DFT results

hexagonal Rb2CdZnP2 [P-6m2, #187]
functional: PET-MAD-S 1.6+D3(BJ) (machine-learned potential)
E_f: -0.49 eV atom⁻¹

Zr4CN3 [Pmmm]
functional: r2SCAN+SOC
E_f: -1.76 eV atom⁻¹

CaScSb [I4/mmm]
functional: DFT-LDA
E_f: -0.91 eV atom⁻¹

hexagonal PtZn2Ge [P63/mmc, #194]
functional: r²SCAN
E_f: -0.27 eV atom⁻¹

tetragonal Cu2InCoSe4 [I-42m, #121]
functional: OFR2
remark: doubtful: it includes the strain energy of another functional's geometry
E_f: -0.33 eV atom⁻¹

Sc2VZn [P4/mmm]
functional: optB86b-vdW
remark: not the ground state; doubtful: it includes the strain energy of another functional's geometry
E_f: -0.01 eV atom⁻¹

SrPb4Se5 [Immm]
functional: HSE
E_f: -0.94 eV atom⁻¹

rhombohedral YNiAuZn [R3m, #160]
functional: SevenNet-l3i5 (machine-learned potential)
E_f: -0.53 eV atom⁻¹

trigonal Sb3AlN3P [P3m1, #156]
functional: LAK
remark: doubtful: it includes the strain energy of another functional's geometry
E_f: 0.43 eV atom⁻¹

Sc3Se2S2 [C2/m]
functional: GGA-PBEsol
E_f: -1.91 eV atom⁻¹

tetragonal PdPt5Fe2 [I4/mmm, #139]
functional: BEEF-vdW
remark: not the ground state
E_f: -0.18 eV atom⁻¹

hexagonal Sc4InC2S [P-6m2, #187]
functional: r²SCAN
E_f: -1.16 eV atom⁻¹